Simulation summary

HSE06 predicts that As replacing Si complexed with N in an interstitial position in 4H-SiC (4H polytype, charge +1, spin 1/2, on the quasi-cubic site of Si, about C1 symmetry, nucleus: C with 4 Si at 1.86 to 1.89 Å, 2.81 Å from the atom with the most spin) has a smallest-magnitude principal value of the ¹³C hyperfine tensor of 13.7 MHz, a ¹³C hyperfine principal value A2 (intermediate in magnitude) of 13.9 MHz, a principal ¹³C hyperfine coupling constant of largest magnitude of 22.9 MHz and a core polarisation term of the ¹³C isotropic HFCC of -2.65 MHz.